Within AM05, Co4Pt5Cu [P4/mmm] is found to have a ΔHf of -0.1 eV per atom.